Simulation summary

BaCa2LaRh in P4/mmm; r²SCAN; rhodium electric field gradient (Vzz): 13.7 ×10²¹ V/m²; η of the EFG at Rh: 0.00
Ac2O3 in P-3m1; r²SCAN; actinium electric field gradient (Vzz): 25.7 ×10²¹ V/m²; η of the EFG at Ac: 0.00
Bi5Sr5Zn2 in No. 12; r²SCAN+rVV10; zinc electric field gradient (Vzz): 5.02 ×10²¹ V/m²; η of the EFG at Zn: 0.40; Zn NQCC (absolute value): 14.8 MHz; Zn NQR frequency ν_NQR (highest line): 4.32 MHz
CsO4RuTl in No. 82; r²SCAN+rVV10; cesium electric field gradient (Vzz): 8.61 ×10²¹ V/m²; η of the EFG at Cs: 0.00; Cs NQCC (absolute value): 0.714 MHz; Cs NQR frequency ν_NQR (highest line): 0.153 MHz; thallium electric field gradient (Vzz): 8.89 ×10²¹ V/m²; η of the EFG at Tl: 0.00
Cs2Np3O12Rb in No. 166; r²SCAN; cesium electric field gradient (Vzz): -2.50 ×10²¹ V/m²; η of the EFG at Cs: 0.00; Cs NQCC (absolute value): 0.208 MHz; Cs NQR frequency ν_NQR (highest line): 0.045 MHz; rubidium electric field gradient (Vzz): 1.03 ×10²¹ V/m²; η of the EFG at Rb: 0.00
AgLa2Ni4P3 in No. 115; r²SCAN; lanthanum electric field gradient (Vzz): 2.62 ×10²¹ V/m²; η of the EFG at La: 0.57; La NQCC (absolute value): 13.1 MHz; La NQR frequency ν_NQR (highest line): 2.70 MHz; silver electric field gradient (Vzz): 7.36 ×10²¹ V/m²; η of the EFG at Ag: 0.00
Ba7Cl2O15Ru4 in No. 166; r²SCAN; chlorine electric field gradient (Vzz): -0.40 ×10²¹ V/m²; η of the EFG at Cl: 0.00; Cl NQCC (absolute value): 0.797 MHz; Cl NQR frequency ν_NQR (highest line): 0.398 MHz
Ti4Ta2Ga3C3 in C2/c; r²SCAN; tantalum electric field gradient (Vzz): 9.71 ×10²¹ V/m²; η of the EFG at Ta: 0.15; Ta NQCC (absolute value): 744 MHz; Ta NQR frequency ν_NQR (highest line): 159 MHz
CsFeLuO3 in No. 63; r²SCAN+U; cesium electric field gradient (Vzz): 9.89 ×10²¹ V/m²; η of the EFG at Cs: 0.14; Cs NQCC (absolute value): 0.820 MHz; Cs NQR frequency ν_NQR (highest line): 0.175 MHz; lutetium electric field gradient (Vzz): -19.5 ×10²¹ V/m²; η of the EFG at Lu: 0.56
Al3Ga2Y3 in No. 63; r²SCAN; gallium electric field gradient (Vzz): 3.13 ×10²¹ V/m²; η of the EFG at Ga: 0.11; Ga NQCC (absolute value): 13.0 MHz; Ga NQR frequency ν_NQR (highest line): 6.49 MHz
SbSn2Ti5 in No. 55; r²SCAN; tin electric field gradient (Vzz): 6.27 ×10²¹ V/m²; η of the EFG at Sn: 0.03; antimony electric field gradient (Vzz): -16.3 ×10²¹ V/m²; η of the EFG at Sb: 0.58; Sb NQCC (absolute value): 214 MHz; Sb NQR frequency ν_NQR (highest line): 60.8 MHz
CuGa4RhY2 in No. 38; r²SCAN; rhodium electric field gradient (Vzz): 4.25 ×10²¹ V/m²; η of the EFG at Rh: 0.82; copper electric field gradient (Vzz): 2.58 ×10²¹ V/m²; η of the EFG at Cu: 0.20; Cu NQCC (absolute value): 13.7 MHz; Cu NQR frequency ν_NQR (highest line): 6.91 MHz
Co2GeLaP in No. 107; r²SCAN; lanthanum electric field gradient (Vzz): -4.39 ×10²¹ V/m²; η of the EFG at La: 0.00; La NQCC (absolute value): 21.9 MHz; La NQR frequency ν_NQR (highest line): 4.69 MHz; cobalt electric field gradient (Vzz): -2.54 ×10²¹ V/m²; η of the EFG at Co: 0.46
AgHgI2 in No. 2; r²SCAN+rVV10; silver electric field gradient (Vzz): 1.39 ×10²¹ V/m²; η of the EFG at Ag: 0.88
W2MoTe2Se4 in P3m1; r²SCAN+rVV10; molybdenum electric field gradient (Vzz): -8.12 ×10²¹ V/m²; η of the EFG at Mo: 0.00; Mo NQCC (absolute value): 4.32 MHz; Mo NQR frequency ν_NQR (highest line): 1.30 MHz
CeF6KRb in No. 163; r²SCAN; rubidium electric field gradient (Vzz): 3.12 ×10²¹ V/m²; η of the EFG at Rb: 0.00; Rb NQCC (absolute value): 10.1 MHz; Rb NQR frequency ν_NQR (highest line): 5.03 MHz; potassium electric field gradient (Vzz): 1.71 ×10²¹ V/m²; η of the EFG at K: 0.00
Co2NiRh in Pmma; r²SCAN; nickel electric field gradient (Vzz): 1.61 ×10²¹ V/m²; η of the EFG at Ni: 0.69; Ni NQCC (absolute value): 6.31 MHz; Ni NQR frequency ν_NQR (highest line): 3.40 MHz; rhodium electric field gradient (Vzz): -0.79 ×10²¹ V/m²; η of the EFG at Rh: 0.52
CGe3Sm5 in No. 193; r²SCAN; germanium electric field gradient (Vzz): 10.1 ×10²¹ V/m²; η of the EFG at Ge: 0.17; Ge NQCC (absolute value): 47.7 MHz; Ge NQR frequency ν_NQR (highest line): 7.94 MHz; carbon electric field gradient (Vzz): -1.23 ×10²¹ V/m²; η of the EFG at C: 0.00
AlHf2N MAX phase in No. 194; r²SCAN; hafnium electric field gradient (Vzz): 8.09 ×10²¹ V/m²; η of the EFG at Hf: 0.00; Hf NQCC (absolute value): 659 MHz; Hf NQR frequency ν_NQR (highest line): 141 MHz; aluminum electric field gradient (Vzz): -4.49 ×10²¹ V/m²; η of the EFG at Al: 0.00
MoO2-type O2Tc; r²SCAN; technetium electric field gradient (Vzz): 4.40 ×10²¹ V/m²; η of the EFG at Tc: 0.17; Tc NQCC (absolute value): 13.7 MHz; Tc NQR frequency ν_NQR (highest line): 2.28 MHz
AgLaZn in No. 62; r²SCAN; zinc electric field gradient (Vzz): 5.16 ×10²¹ V/m²; η of the EFG at Zn: 0.01; Zn NQCC (absolute value): 15.2 MHz; Zn NQR frequency ν_NQR (highest line): 4.57 MHz
Au4YZn2Zr in No. 123; r²SCAN; yttrium electric field gradient (Vzz): -0.25 ×10²¹ V/m²; η of the EFG at Y: 0.00; zirconium electric field gradient (Vzz): -0.18 ×10²¹ V/m²; η of the EFG at Zr: 0.00; Zr NQCC (absolute value): 0.753 MHz; Zr NQR frequency ν_NQR (highest line): 0.226 MHz
La3O8PuRb4 in No. 166; r²SCAN+U; lanthanum electric field gradient (Vzz): 20.1 ×10²¹ V/m²; η of the EFG at La: 0.08; La NQCC (absolute value): 100 MHz; La NQR frequency ν_NQR (highest line): 21.4 MHz
AgCa6Zn in No. 139; r²SCAN; silver electric field gradient (Vzz): 1.03 ×10²¹ V/m²; η of the EFG at Ag: 0.00; zinc electric field gradient (Vzz): -0.35 ×10²¹ V/m²; η of the EFG at Zn: 0.00; Zn NQCC (absolute value): 1.04 MHz; Zn NQR frequency ν_NQR (highest line): 0.313 MHz